DFT results

With r²SCAN, we obtain for V₂AlC (vanadium aluminum carbide) (space group P6₃/mmc) (MAX phase, tensile loading along [21̄1̄0] under uniaxial-stress conditions) (remark: not checked against measurements; run without spin, though a magnetic state lies lower at the highest stress; in r2SCAN an instability sets in before the peak) a critical engineering strain ε_c at peak tensile stress of 22.5 %.
With RPBE, we obtain for Cu₃Sn (space group Pmmn) (D0ₐ-type (b < c < a), uniaxial tensile stress along [001]) (remark: not checked against measurements) a critical engineering strain ε_c at peak tensile stress of 15 %.
Calculations on NbAl3 (space group I4/mmm) (D022 structure, in tension along [100], other stresses relaxed) with PBEsol (remark: not checked against measurements; in r2SCAN an instability sets in before the peak) yield a critical engineering strain ε_c at peak tensile stress of 14.5 %.
Calculations on MoP (molybdenum phosphide) (space group P6̄m2) (WC-type, uniaxial tension along [0001], other stress components relaxed) with RPBE (remark: not checked against measurements; in r2SCAN an instability sets in before the peak) yield a critical engineering strain ε_c at peak tensile stress of 37.5 %.